bare (111) surface of Cu2O, ordered monolayer of the phosphonic acid C6H2F5O3P (R-PO(OH)2 → RPO3H* + H*, R = pentafluorophenyl, H* on a surface anion), 2.15 molecules per nm², 2 per cell | BEEF-vdW on rev-vdW-DF2 geometries (remark: not checked against measurements; a non-stoichiometric surface may be more stable; a proton has passed between the heads, so the equation gives their average form; includes a rearrangement of the surface) | energy of reaction per attached molecule starting from the unfunctionalised substrate and the gas (negative if downhill): -2.20 eV
bare W(110) surface, ordered monolayer of the phosphonic acid C6H7O3P (R-PO(OH)2 → RPO3* + H2, R = phenyl), 4.72 molecules per nm², 2 per cell | r²SCAN+rVV10 on rev-vdW-DF2 geometries (remark: not checked against measurements) | energy of reaction per attached molecule starting from the unfunctionalised substrate and the gas (negative if downhill): -3.97 eV | work function of the unfunctionalized surface: 5.01 eV
bare Cu(111) surface, ordered monolayer of the thiol C12H10S (R-SH → RS* + ½ H2, R = biphenyl-4-yl), 5.21 molecules per nm², 2 per cell | optB88-vdW on rev-vdW-DF2 geometries (remark: not checked against measurements; without the metal adatoms that real thiolates bind) | energy of reaction per attached molecule starting from the unfunctionalised substrate and the gas (negative if downhill): -1.49 eV
bare anatase TiO2(101), ordered monolayer of the alcohol C8H18O (R-OH → RO* + H*, R = octyl, H* on a surface anion), 5.17 molecules per nm², 2 per cell | optB88-vdW on rev-vdW-DF2 geometries (remark: not checked against measurements; protons moved, so the layer isn't quite the equation's product) | energy of reaction per attached molecule starting from the unfunctionalised substrate and the gas (negative if downhill): -1.91 eV
bare Ru(0001) surface, ordered monolayer of the phosphonic acid C12H11O3P (R-PO(OH)2 → RPO3H* + ½ H2, R = biphenyl-4-yl), 4.54 molecules per nm², 2 per cell | rev-vdW-DF2 (remark: not checked against measurements) | energy of reaction per attached molecule starting from the unfunctionalised substrate and the gas (negative if downhill): -2.64 eV | monolayer formation energy per unit area from the uncoated surface and the gas (negative if favourable): -12.0 eV/nm² | work function of the unfunctionalized surface: 5.38 eV
unmodified WO3(001) in the monoclinic phase, ordered monolayer of the phosphonic acid C8H19O3P (R-PO(OH)2 → RPO3H* + H*, R = octyl, H* on a surface anion), 1.84 molecules per nm², 1 per cell | BEEF-vdW on rev-vdW-DF2 geometries (remark: not checked against measurements; protons moved, so the layer isn't quite the equation's product) | energy of reaction per attached molecule starting from the unfunctionalised substrate and the gas (negative if downhill): -1.99 eV
unmodified HfO2(-111) in the monoclinic phase, ordered monolayer of the amine C12H27N (R-NH2 → RNH2*, R = dodecyl), 2.29 molecules per nm², 1 per cell | BEEF-vdW on rev-vdW-DF2 geometries (remark: not checked against measurements) | energy of reaction per attached molecule starting from the unfunctionalised substrate and the gas (negative if downhill): -1.82 eV
pristine α-Al2O3(0001), ordered monolayer of the amine C8H19N (R-NH2 → RNH2*, R = octyl), 2.56 molecules per nm², 1 per cell | rev-vdW-DF2 (remark: not checked against measurements) | energy of reaction per attached molecule starting from the unfunctionalised substrate and the gas (negative if downhill): -2.40 eV | monolayer formation energy per unit area from the uncoated surface and the gas (negative if favourable): -6.1 eV/nm²